Task: estimate the r2SCAN+SOC result for the point defect Ag_Au in AuRu2Y5 (Fmmm, No. 69) (substitution level 1/4).
Answer: electronic density of states near the Fermi level (within about 0.4 eV) 0.751 states/eV per atom

Task: estimate the r2SCAN-L result for C2HfN3Ti4 (R3m, No. 160).
Answer: electronic density of states near the Fermi level (within about 0.4 eV) 0.347 states/eV per atom

Task: estimate the HISS result for K substituting for La in La2FeIn8 (P4/mmm) (1 in 8) (remark: not the ground state).
Answer: electronic density of states near the Fermi level (within about 0.4 eV) 0.363 states/eV per atom, spin polarization near EF -1.08 % and maximum local spin moment 3.177 μ_B

Task: estimate the r2SCAN+SOC result for the point defect La_Ba in BaPt2Zn2 (I4/mmm, No. 139) (substitution level 1/5).
Answer: electronic density of states near the Fermi level (within about 0.4 eV) 0.391 states/eV per atom

Q: What does r2SCAN give for RhCoCuAl3 (C2)?
A: The electronic density of states near the Fermi level (within about 0.4 eV) is 0.438 states/eV per atom.

Q: What does PBEsol give for CaPt4Sn2Y (P-6m2, No. 187)?
A: The electronic density of states near the Fermi level (within about 0.4 eV) is 0.487 states/eV per atom.

Task: estimate the v2-sregTM result for Al (I4/mmm).
Answer: electronic density of states near the Fermi level (within about 0.4 eV) 0.388 states/eV per atom

Task: estimate the r2SCAN result for ordered Mg0.5Zn0.5TiPd2 (R-3m, No. 166).
Answer: electronic density of states near the Fermi level (within about 0.4 eV) 0.771 states/eV per atom